{"compound": "AgCo2Ru2", "space_group": "I4mm", "method": "GGA-PBEsol", "enthalpy of formation [eV/atom]": 0.31}
{"compound": "Zr4C2NO", "space_group": "Imma", "method": "GGA-PBEsol", "enthalpy of formation [eV/atom]": -1.70}
{"compound": "Y4TiN5", "space_group": "I4/m", "method": "PET-MAD-S 1.6 (machine-learned potential)", "enthalpy of formation [eV/atom]": -1.90}
{"compound": "BiPd4InSb2", "space_group": "Cm", "system": "ordered Cm structure", "method": "PET-OMat-S (machine-learned potential)", "enthalpy of formation [eV/atom]": -0.40}
{"compound": "MgPt2Ni", "space_group": "P4/mmm", "system": "spins ferromagnetic", "method": "mBEEF", "remark": "doubtful: it includes the strain energy of another functional's geometry", "enthalpy of formation [eV/atom]": -0.59}
{"compound": "Li3CoC4", "space_group": "Immm", "method": "r²SCAN+rVV10", "enthalpy of formation [eV/atom]": 0.12}
{"compound": "SnK2Br6", "space_group": "I4/m", "method": "PET-OMat-S+D3(BJ) (machine-learned potential)", "enthalpy of formation [eV/atom]": -1.49, "expt.": "SnK2Br6 (phase not stated): formation enthalpy = -1218 kJ/mol (298 K)"}
{"compound": "La2CuN3", "space_group": "Immm", "method": "MACE-MPA-0 (machine-learned potential)", "enthalpy of formation [eV/atom]": -0.79}
{"compound": "GaCdSiN3", "space_group": "Cc", "method": "MACE-MPA-0 (machine-learned potential)", "enthalpy of formation [eV/atom]": -0.57}
{"compound": "Zr2GeBiTe2", "space_group": "P-4m2", "method": "vdW-DF2", "enthalpy of formation [eV/atom]": -0.43}
{"compound": "BaSrSbCl", "space_group": "R3m", "method": "SevenNet-0 (machine-learned potential)", "enthalpy of formation [eV/atom]": -1.61}
{"compound": "PbRuLa3", "space_group": "Pm-3m", "method": "HSE06 hybrid DFT", "enthalpy of formation [eV/atom]": -0.54}